Computed values

C₂NbSi (P6₃mc) by PBE → a-axis length 3.224 Å, lattice parameter c 11.04 Å
In₂N₅Sc₃ (C2/m), substitutional titanium on the scandium site (Ti_Sc) (site 1 of 2), 1 out of 9 by PBEsol → a-axis length 10.57 Å, unit-cell parameter b 3.214 Å, lattice parameter c 7.862 Å, ⟨d⟩ from the doped site to its 6 NNs 2.167 Å, ΔV_atom/V_atom -1.087 %
AsIn₂P (P3m1), substitutional silicon on the arsenic site (Si_As) (site 3 of 3), Si doping level: 8.33% by r²SCAN → a-axis length 4.238 Å, lattice parameter c 20.87 Å, ⟨d⟩ from the doped site to its 4 NNs 2.574 Å, ΔV_atom/V_atom -0.138 %
Co₃Ni₂Si₁₀ (C2/m), substitutional bismuth on the silicon site (Bi_Si) (site 5 of 5), 1 out of 30 by PBEsol → a-axis length 6.583 Å, unit-cell parameter b 3.798 Å, lattice parameter c 15.74 Å, ⟨d⟩ from the doped site to its 4 NNs 2.482 Å, ΔV_atom/V_atom 2.931 %
W, (110) film, about 11 Å thick by PBE → a-axis length 3.183 Å, unit-cell parameter b 4.501 Å, mean distance to the closest neighbouring atom 2.705 Å, vertical distance between the top and bottom atoms 8.860 Å
Ge₃Si (P3m1) by PBE → a-axis length 4.005 Å, lattice parameter c 6.609 Å, density ρ 4.449 g/cm3, mean distance to the closest neighbouring atom 2.450 Å, shortest distance between non-H atoms 2.444 Å
BeF₆Pd (R3̄) by PBE → a-axis length 4.831 Å, lattice parameter c 12.77 Å
AlO₄ScZn (Imma) by LDA → a-axis length 5.789 Å, unit-cell parameter b 5.993 Å, lattice parameter c 8.339 Å, density ρ 4.622 g/cm3, mean distance to the closest neighbouring atom 1.941 Å, average distance from Zn to its 4 nearest neighbors 1.972 Å
Re₂S₃Se (Pm), substitutional bismuth on the selenium site (Bi_Se), 1 out of 4 by PBE+D3(BJ) → a-axis length 5.809 Å, unit-cell parameter b 3.057 Å, lattice parameter c 6.415 Å, ⟨d⟩ from the doped site to its 3 NNs 2.871 Å, ΔV_atom/V_atom 2.095 %
CdMg₂Te₄Zn (P3m1), substitutional antimony on the cadmium site (Sb_Cd), 1 out of 4 by PBEsol → a-axis length 4.501 Å, lattice parameter c 14.92 Å, ⟨d⟩ from the doped site to its 4 NNs 3.015 Å, ΔV_atom/V_atom 1.564 %
C₅Si₃ (Cm) by rev-vdW-DF2 → a-axis length 11.83 Å, unit-cell parameter b 3.015 Å, lattice parameter c 5.206 Å, density ρ 2.587 g/cm3, mean distance to the closest neighbouring atom 1.592 Å, lattice angle β of the conventional cell 93.71 °
HgIn (R-3m), Zn substituting for In, under +2.4% of biaxial strain in the (0001) plane, 1 in 16 by PBEsol → a-axis length 3.683 Å, lattice parameter c 12.77 Å, ⟨d⟩ from the doped site to its 6 NNs 2.866 Å, ΔV_atom/V_atom -0.601 %
Ge₃N₈Si₂Sn (Pm) by PBE → a-axis length 8.042 Å, unit-cell parameter b 3.097 Å, lattice parameter c 8.140 Å
zinc blende gallium(III) antimonide (F4̄3m), substitutional tin on the antimony site (Sn_Sb), 1 out of 16 by PBEsol → a-axis length 6.109 Å, ⟨d⟩ from the doped site to its 4 NNs 2.604 Å, ΔV_atom/V_atom -0.212 %
3C-carborundum, substitutional gallium on the silicon site (Ga_Si), 1 out of 16 by PBE → a-axis length 4.410 Å, ΔV_atom/V_atom 1.447 %
CsCl-type nickel monoaluminide, substitutional lithium on the aluminum site (Li_Al), 1 out of 16 by PBE → a-axis length 2.890 Å, ⟨d⟩ from the doped site to its 8 NNs 2.532 Å, ΔV_atom/V_atom -0.315 %
M'-type yttrium orthotantalate, substitutional zirconium on the tantalum site (Zr_Ta), 1 out of 4 by PBE → a-axis length 5.184 Å, unit-cell parameter b 5.495 Å, lattice parameter c 5.351 Å, ⟨d⟩ from the doped site to its 6 NNs 2.134 Å, ΔV_atom/V_atom 0.316 %
CdMgO₈Zn₆ (Cm), substitutional fluorine on the oxygen site (F_O) (site 2 of 6), 1 out of 16 by PBEsol → a-axis length 10.61 Å, unit-cell parameter b 6.594 Å, lattice parameter c 7.791 Å, ⟨d⟩ from the doped site to its 4 NNs 2.219 Å, ΔV_atom/V_atom 2.058 %
NaAgSe (P4/nmm) by r²SCAN → a-axis length 4.629 Å, lattice parameter c 6.528 Å
Al₂Ni (Immm) by PBE → a-axis length 3.163 Å, unit-cell parameter b 3.216 Å, lattice parameter c 7.974 Å, density ρ 4.614 g/cm3, mean distance to the closest neighbouring atom 2.549 Å, shortest interatomic contact 2.531 Å
K2AgAs (Cmcm), Sn substituting for As, 12.5% Sn by r²SCAN → a-axis length 10.03 Å, unit-cell parameter b 7.997 Å, lattice parameter c 6.075 Å, ⟨d⟩ from the doped site to its 2 NNs 2.683 Å, ΔV_atom/V_atom 2.393 %
AsMnO₃ (R3m) by PBEsol → a-axis length 5.469 Å, lattice parameter c 7.234 Å, density ρ 4.728 g/cm3, mean distance to the closest neighbouring atom 1.874 Å, average distance from Mn to its 6 nearest neighbors 2.008 Å
GeLi₂PbS₄ (I4̄2m), substitutional aluminum on the germanium site (Al_Ge), 1 out of 4 by r²SCAN → a-axis length 6.461 Å, lattice parameter c 8.017 Å, ⟨d⟩ from the doped site to its 4 NNs 2.241 Å, ΔV_atom/V_atom 0.111 %
GaAl2N3 (Cm), Ti substituting for Ga (site 2 of 2), 1 in 6 by PBE → a-axis length 11.55 Å, unit-cell parameter b 3.174 Å, lattice parameter c 7.505 Å, ⟨d⟩ from the doped site to its 4 NNs 2.002 Å, ΔV_atom/V_atom 0.764 %